Within r2SCAN+rVV10, Er(Mg) in MgSe2Zn (P-4m2) (an ordered alloy) is found to have a Q_Bader(Er), q = +1 of 1.87 e.